Calculated properties

Crystal, Case, Theory, Remark, Result
a free-standing (011) film of 8 cation layers cut from polar orthorhombic (Pca21) ZrO2, "polar axis c, at -1.5% biaxial strain, with 1 × (OH⁻ added on the positive face and H⁺ added on the negative face) per 37 Å² cell", PBEsol on r²SCAN+rVV10 geometries, "not checked against measurements; rough, as the bare film leaves this phase", "total-energy change per pair of compensating surface charges, relative to the bare film, with H2O consumed (negative if favored) -0.542 eV"
"free-standing Hf0.5Zr0.5O2 slab (parent phase: polar orthorhombic Pca21, orientation: (001), cation layers: 6)", "NH3 coverage of 1 per 26 Å² on each side, polar axis along [001], Hf and Zr on alternating planes, faces identified by the as-cut polarization", r²SCAN+rVV10, "not checked against measurements; the film left that phase as it relaxed, and what it became depends on the search; rough, as the bare film leaves this phase", ΔE_ads per NH3 vs. the bare slab (exothermic if negative) -1.335 eV
"free-standing HfO2 slab (parent phase: polar orthorhombic Pca21, orientation: (011), cation layers: 8)", "polar c axis, 3 O adsorbed as peroxide per 37 Å² cell on each surface", one-shot HSE06 on r²SCAN+rVV10 orbitals and geometries, "not checked against measurements; includes the effect of the field from its faces' net charge; rough, as the bare film leaves this phase", reaction energy per O added to the bare film as a peroxide from O2 (negative if favourable) 0.926 eV